3.12 cat.% La + 3.12 cat.% Gd co-doped tetragonal ZrO2 (P42/nmc) with compensating O vacancies on 1.56% of O sites, stress-free, one quasi-random Zr30LaGdO63 cell by PBEsol (remark: the same calculation in r2SCAN+rVV10 missed its lab check) => ⟨ε^S⟩, static relative permittivity 50.3, lowest principal clamped static permittivity ε^S 22.7, intermediate principal component of the static permittivity tensor (clamped) 56.4, maximum principal value of the clamped static dielectric tensor (constant strain) 71.7
polar orthorhombic (Pca21) Hf0.5Zr0.5O2, (001) film at -1% biaxial strain, one quasi-random Hf16Zr16O64 cell by LDA (remark: not checked against measurements) => ⟨ε^S⟩, static relative permittivity 22.0, low-frequency dielectric constant along the growth direction at constant strain 22.6, direction-averaged optical permittivity 5.33, static relative permittivity εr along the long axis a at constant strain 19.4, static dielectric tensor component ε22 at constant strain 23.9, static relative permittivity εr along the polar c-axis at constant strain 22.6